Simulation summary

Within MACE-MPA-0 (machine-learned potential), PtAgRu6 [P2/m, No. 10] is found to have a bulk modulus of 249 GPa.